LDA predicts that a sheet of MoWS4 (Pmmn) (number of layers: 2) has an ionization potential of 5.38 eV.
PBE gives the EuGdO2(11-20) surface (R3m) (film 5.7 angstroms in thickness) a largest spin moment on one atom of 6.702 μB.
PBE gives WTaSi4 (C2/m) a lattice constant a of 8.655 Å, a lattice constant b of 3.259 Å and a lattice constant c of 6.516 Å.
PBEsol gives Nb2ZrHf2S10 (P1) a density of states within about 0.4 eV of the Fermi level of 0.306 states/eV per atom.
MACE-MPA-0 (machine-learned potential) gives the ZnMg3S4(110) surface (P4/mmm) (film 5.1 angstroms in thickness) a surface energy of 0.32 J/m².
PBE predicts that the AlBNP(010) surface (Cm) (film 7.7 angstroms in thickness) has an electron affinity of 4.08 eV.
LDA gives the (0001) surface of Pt2Ni (P-3m1) (6.5 Å film) a density of states within about 0.2 eV of the Fermi level of 1.628 states/eV per atom, a spin polarisation near the Fermi level of -70.16 % and a largest spin moment on one atom of 0.966 μB.
revPBE gives the (110) surface of W (Im-3m) (6.8 Å film) a work function of 4.51 eV. Measurements on it find a work function of 5.25 eV (bcc, single crystal, (110) face, field emission retarding potential).
PBE predicts that the copper monoxide(101) surface (P42/mmc) (film 10.1 angstroms in thickness) has a density of states within about 0.2 eV of the Fermi level of 0.589 states/eV per atom.
PBEsol gives the (001) surface of BaFe2Se3 (Pnma) (8.9 Å film) (remark: not the ground state) a mean distance to the nearest neighbour of 2.452 Å, a distance between the film's outermost nuclei of 9.234 Å and a shortest distance between two atoms of 2.240 Å.
RPBE predicts that HfTiSrBaO6 (I-4) (remark: doubtful: it includes the strain energy of another functional's geometry) has a formation energy of -3.03 eV per atom.
r2SCAN+D3(BJ) predicts that a sheet of BiSbI6 (R3) (number of layers: 3) has an electron affinity of 3.89 eV.